Calculated properties

* scandium aluminum carbide (ScAl$_3$C$_3$) in P6$_3$/mmc, (0001) biaxial strain, ε = +2.25%: DFT (r2SCAN) (remark: doubtful: the gap is so narrow that the bands may be crossed or inverted) computed VBM–CBM gap 0.13 eV